Calculated properties

| formula | space group | case | functional | (0001) out-of-plane strain [%] |
|---|---|---|---|---|
| CdPbSeTe | R3m | -1% equibiaxial strain in (0001) | PBE | 1.079 |
| trigonal kalsilite (AlKSiO<sub>4</sub>) | - | -3% equibiaxial strain in (0001) | PBEsol | 1.040 |
| Y<sub>2</sub>O<sub>3</sub> | R-3c | -1.5% equibiaxial strain in (0001) | PBE | 1.554 |
| AlIn<sub>5</sub>N<sub>6</sub> | R3 | -1.2% equibiaxial strain in (0001) | PBE | 0.827 |